Computed values

The reaction O-SnMe3* + H2O → O-SnMe2(OH)* + CH4 (co-reactant's ligand exchange; following O-H* + SnMe4 → O-SnMe3* + CH4; the grafted Sn is bonded to one O of the surface) on hydroxylated α-cristobalite SiO2(101) (single silanols, 4.9 OH/nm²) (1.63 nm² cell) was studied in HSE06-D3(BJ)//r²SCAN+rVV10 (remark: not checked against measurements), where its reactant adsorption energy (negative if bound) equals -0.73 eV, its energy of the separated products relative to the separated reactants equals -0.78 eV, its pre-desorption reaction energy E_rxn (vs. separated reactants) equals -0.89 eV and its energy cost of releasing the product molecule from the surface into the gas phase equals 0.10 eV.